{"formula": "adsorbed Ta(CO)₄ on ε-TaN(10-11) (N termination)", "xc": "rev-vdW-DF2", "minimum adsorbate–surface Ta–N distance [Å]": 2.13, "shortest Ta_ads–Ta_surf distance [Å]": 2.91, "minimum adsorbate–surface C–Ta distance [Å]": 2.22, "minimum adsorbate–surface O–Ta distance [Å]": 2.11, "longest tantalum-carbon bond length in the adsorbate [Å]": 2.37, "longest carbon-oxygen bond length in the adsorbate [Å]": 1.32}